{"compound": "tetragonal NbCo2Pt", "space_group": "#123", "method": "r²SCAN", "longitudinal speed of sound in a polycrystal [km/s]": 5.802, "transverse speed of sound in a polycrystal [km/s]": 3.299, "elastic Debye temperature [K]": 462.2}
{"compound": "cubic Sr2FeTaO6", "space_group": "#225", "method": "GGA-PBEsol", "remark": "doubtful: two programs disagree under PBEsol", "longitudinal speed of sound in a polycrystal [km/s]": 5.889, "transverse speed of sound in a polycrystal [km/s]": 3.228, "elastic Debye temperature [K]": 462.2}
{"compound": "Pt7Al", "space_group": "Fm-3m", "method": "EAM (force field)", "longitudinal speed of sound in a polycrystal [km/s]": 4.243, "transverse speed of sound in a polycrystal [km/s]": 1.791, "elastic Debye temperature [K]": 244.3}
{"compound": "cubic LaMn2", "space_group": "#227", "system": "using the LaAl2 cell parameters", "method": "SevenNet-l3i5 (machine-learned potential)", "longitudinal speed of sound in a polycrystal [km/s]": 2.414, "transverse speed of sound in a polycrystal [km/s]": 0.756, "elastic Debye temperature [K]": 90.71}
{"compound": "cubic CsKMoBr6", "space_group": "#216", "method": "PET-OMat-S (machine-learned potential)", "longitudinal speed of sound in a polycrystal [km/s]": 1.826, "transverse speed of sound in a polycrystal [km/s]": 0.857, "elastic Debye temperature [K]": 87.26}
{"compound": "monoclinic FeCo4Ni8", "space_group": "#12", "method": "GGA-PBEsol", "longitudinal speed of sound in a polycrystal [km/s]": 6.471, "transverse speed of sound in a polycrystal [km/s]": 3.558, "elastic Debye temperature [K]": 540.1}
{"compound": "cubic CaIn3", "space_group": "#221", "method": "GGA-PBEsol", "longitudinal speed of sound in a polycrystal [km/s]": 3.440, "transverse speed of sound in a polycrystal [km/s]": 1.932, "elastic Debye temperature [K]": 219.1}
{"compound": "MgRh2S4", "space_group": "Fd-3m", "system": "on the lattice of MnRh2S4", "method": "PET-OMat-S (machine-learned potential)", "longitudinal speed of sound in a polycrystal [km/s]": 5.886, "transverse speed of sound in a polycrystal [km/s]": 2.838, "elastic Debye temperature [K]": 362.0}
{"compound": "cubic Ir7Pb", "space_group": "#225", "method": "PET-OMAD-S (machine-learned potential)", "longitudinal speed of sound in a polycrystal [km/s]": 5.202, "transverse speed of sound in a polycrystal [km/s]": 2.875, "elastic Debye temperature [K]": 387.3}
{"compound": "rhombohedral NaBe2Zn2P3", "space_group": "#160", "system": "R3m site ordering, fraction of unlike pairs = 67%", "method": "GGA-PBEsol", "longitudinal speed of sound in a polycrystal [km/s]": 5.716, "transverse speed of sound in a polycrystal [km/s]": 3.314, "elastic Debye temperature [K]": 431.9}
{"compound": "cubic Pb7SnSe8", "space_group": "#225", "system": "using the Pb7SnS8 cell parameters", "method": "MACE-MPA-0 (machine-learned potential)", "longitudinal speed of sound in a polycrystal [km/s]": 3.496, "transverse speed of sound in a polycrystal [km/s]": 1.649, "elastic Debye temperature [K]": 184.2}
{"compound": "cubic neptunium antimonide", "space_group": "#225", "method": "MACE-MPA-0 (machine-learned potential)", "longitudinal speed of sound in a polycrystal [km/s]": 3.216, "transverse speed of sound in a polycrystal [km/s]": 1.850, "elastic Debye temperature [K]": 196.3}
{"compound": "cubic Ba2MgMnO6", "space_group": "#225", "method": "CHGNet 0.3.0 (machine-learned potential)", "longitudinal speed of sound in a polycrystal [km/s]": 5.370, "transverse speed of sound in a polycrystal [km/s]": 2.748, "elastic Debye temperature [K]": 384.9}
{"compound": "cubic Ta3Fe", "space_group": "#223", "method": "PET-OMat-S (machine-learned potential)", "longitudinal speed of sound in a polycrystal [km/s]": 4.380, "transverse speed of sound in a polycrystal [km/s]": 2.136, "elastic Debye temperature [K]": 281.0}
{"compound": "cubic TiTcPdAl", "space_group": "#216", "method": "PET-OMat-S (machine-learned potential)", "longitudinal speed of sound in a polycrystal [km/s]": 6.149, "transverse speed of sound in a polycrystal [km/s]": 3.356, "elastic Debye temperature [K]": 455.5}
{"compound": "cubic ZrRuOsAl", "space_group": "#216", "method": "MACE-MPA-0 (machine-learned potential)", "longitudinal speed of sound in a polycrystal [km/s]": 5.710, "transverse speed of sound in a polycrystal [km/s]": 3.088, "elastic Debye temperature [K]": 408.9}
{"compound": "BaTiO3", "space_group": "Pm-3m", "system": "on the lattice of BaTaO3", "observed": "unstrained BaTiO3 (P4mm): longitudinal speed of sound 5.47 km/s (ceramic, poled, along poling axis), transverse speed of sound 3160 m/s, or 3.16 km/s (298 K, poled ceramic, constant D (piezoelectrically stiffened))", "method": "PET-MAD-S 1.6 (machine-learned potential)", "longitudinal speed of sound in a polycrystal [km/s]": 6.694, "transverse speed of sound in a polycrystal [km/s]": 4.058, "elastic Debye temperature [K]": 558.7}
{"compound": "cubic Ti3W5", "space_group": "#229", "method": "MACE-MPA-0 (machine-learned potential)", "longitudinal speed of sound in a polycrystal [km/s]": 4.575, "transverse speed of sound in a polycrystal [km/s]": 2.173, "elastic Debye temperature [K]": 289.2}
{"compound": "orthorhombic CoNi3Cu4", "space_group": "#35", "method": "GGA-PBEsol", "longitudinal speed of sound in a polycrystal [km/s]": 5.674, "transverse speed of sound in a polycrystal [km/s]": 2.891, "elastic Debye temperature [K]": 436.0}
{"compound": "orthorhombic Hf2ZrCrN4", "space_group": "#47", "method": "r²SCAN", "longitudinal speed of sound in a polycrystal [km/s]": 6.790, "transverse speed of sound in a polycrystal [km/s]": 3.970, "elastic Debye temperature [K]": 585.8}
{"compound": "cubic FeNbF6", "space_group": "#225", "method": "PET-OMat-S (machine-learned potential)", "longitudinal speed of sound in a polycrystal [km/s]": 5.670, "transverse speed of sound in a polycrystal [km/s]": 2.678, "elastic Debye temperature [K]": 348.3}
{"compound": "FePd7", "space_group": "Fm-3m", "method": "MEAM (force field)", "longitudinal speed of sound in a polycrystal [km/s]": 4.686, "transverse speed of sound in a polycrystal [km/s]": 2.054, "elastic Debye temperature [K]": 283.1}
{"compound": "trigonal Ni2Au", "space_group": "#164", "method": "GGA-PBEsol", "longitudinal speed of sound in a polycrystal [km/s]": 4.548, "transverse speed of sound in a polycrystal [km/s]": 2.145, "elastic Debye temperature [K]": 306.0}
{"compound": "double perovskite barium manganese tungstate", "space_group": "#225", "method": "MACE-MPA-0 (machine-learned potential)", "remark": "not the ground state", "longitudinal speed of sound in a polycrystal [km/s]": 5.374, "transverse speed of sound in a polycrystal [km/s]": 2.805, "elastic Debye temperature [K]": 382.0}
{"compound": "cubic MoCr4In", "space_group": "#216", "system": "using the MoCr4Al cell parameters", "method": "PET-OMat-S (machine-learned potential)", "longitudinal speed of sound in a polycrystal [km/s]": 6.746, "transverse speed of sound in a polycrystal [km/s]": 3.449, "elastic Debye temperature [K]": 490.4}
{"compound": "cubic ReW3O12", "space_group": "#229", "method": "PET-OMat-S (machine-learned potential)", "longitudinal speed of sound in a polycrystal [km/s]": 7.714, "transverse speed of sound in a polycrystal [km/s]": 4.499, "elastic Debye temperature [K]": 613.2}
{"compound": "orthorhombic Ba2PtCu", "space_group": "#38", "method": "GGA-PBEsol", "longitudinal speed of sound in a polycrystal [km/s]": 2.628, "transverse speed of sound in a polycrystal [km/s]": 1.414, "elastic Debye temperature [K]": 152.9}
{"compound": "cubic V6RuCo", "space_group": "#200", "method": "PET-OMat-S (machine-learned potential)", "longitudinal speed of sound in a polycrystal [km/s]": 6.702, "transverse speed of sound in a polycrystal [km/s]": 3.498, "elastic Debye temperature [K]": 494.3}
{"compound": "orthorhombic Cu2InSn", "space_group": "#38", "method": "GGA-PBEsol", "longitudinal speed of sound in a polycrystal [km/s]": 3.980, "transverse speed of sound in a polycrystal [km/s]": 2.015, "elastic Debye temperature [K]": 259.3}
{"compound": "L12 SnNi3", "method": "SevenNet-0 (machine-learned potential)", "longitudinal speed of sound in a polycrystal [km/s]": 5.073, "transverse speed of sound in a polycrystal [km/s]": 2.372, "elastic Debye temperature [K]": 338.6}
{"compound": "orthorhombic Sc6IrCo5", "space_group": "#65", "method": "GGA-PBEsol", "longitudinal speed of sound in a polycrystal [km/s]": 5.544, "transverse speed of sound in a polycrystal [km/s]": 2.934, "elastic Debye temperature [K]": 397.3}
{"compound": "Mo2AuSe4", "space_group": "Fd-3m", "system": "on the lattice of Cr2AuSe4", "method": "PET-OMat-S (machine-learned potential)", "longitudinal speed of sound in a polycrystal [km/s]": 3.448, "transverse speed of sound in a polycrystal [km/s]": 1.215, "elastic Debye temperature [K]": 147.6}